Calculated properties

compound  space group  system  functional  computed band gap [eV]  experiment
Cu1 Rb2 S4 V1  No. 70  (010) surface, 13.2 Å thick layer  DFT-r2SCAN  0.87  -
Ta2 V1  No. 123  -  PBEsol+DMFT  0.00  -
In1 Pt5  No. 65  -  DFT-HSE06  0.00  -
In1 Nb3  No. 123  -  HISS  0.00  In1 Nb3 (Pm-3n): band gap 0 eV (a metal, no gap)
C2 Mo1 Sc1  -  (11-20) slab, thickness ≈ 8 Å, indices referred to the ordered cell  DFT-HSE06  0.00  -
As3 Ga5 P1 Sb1  No. 44  (010) surface, 8.1 Å thick layer  r2SCAN+D3(BJ)  0.97  -
SnGe2  Cmcm  (001) surface, 10.3 Å film, hydrogen-capped  DFT-PBEsol  0.00  -
Os1 Ru1 Zr8  No. 2  -  DFT-PBEsol  0.00  -